We ran r2SCAN on La2CuAu3Sn4 (space group P-4m2) (+0.8% biaxial strain in the (110) plane) and found that its lattice parameter a is 4.593 Å, its unit cell dimension c is 11.40 Å, its calculated density is 9.719 g cm⁻³, its mean NN distance is 2.855 Å, its min. Sn–1NN distance is 2.660 Å and its longest Sn bond length in the first coordination shell is 2.815 Å.

We ran r2SCAN on Pt3Pd5 (space group I-4m2) and found that its lattice parameter a is 3.916 Å, its unit cell dimension c is 15.72 Å, its calculated density is 15.40 g cm⁻³ and its mean NN distance is 2.760 Å.